| Compound | Case | Theory | Remark | Result |
|---|---|---|---|---|
| hydrogen transfer to the surface (SiH₃N(CH₃)₂* → SiH₂N(CH₃)₂* + H*) on Si-terminated C54-TiSi₂(111) with an initial I adatom density of 5.9 nm⁻² | slab area 1.36 × 10⁻¹⁴ cm² per cell | harmonic transition-state theory on RPBE//rev-vdW-DF2 | an adsorbed state may be short-lived; the layer has a lower arrangement that the search missed; the saddle has no imaginary mode on a rigid slab; the surface itself rearranges; may be too fast, as any rise to the separated fragments isn't counted; the reactant is unbound in this method, so this means little | log10 of the forward rate constant in s⁻¹ at 200 °C -10.1; log10 of the forward rate constant in s⁻¹ at 300 °C -6.7; log10 of the forward rate constant in s⁻¹ at 400 °C -4.3 |
| amorphous InGaZnO_x (In/Ga/Zn molar ratio 1/4/1) | O atom (bonded to 2 In and 2 Ga at 1.89 to 2.47 Å), defect-free, melt-quenched sample 8 | HSE06 on r2SCAN geometries | such values missed their lab check; a learned potential made the glass | nuclear quadrupole coupling constant C_Q of ¹⁷O 3.87 MHz |
| GaP (gallium phosphide) | Ga-vacancy-assisted migration of Ga-site Sc, path: the lowest for long-range travel, charge -3 | DFT (PBEsol) | not checked against measurements | activation barrier for hopping 1.88 eV |
| Bi at the symmetric Σ17 [001] tilt grain boundary with (530) boundary plane in bcc Mo | 1 solute atom per 0.87 nm² | RPBE | only its sign in r2SCAN was checked against measurements | solute-induced change in the work of separation per solute atom in the Rice-Wang model, lowest-energy site on either fracture surface (negative = embrittling) -3.21 eV |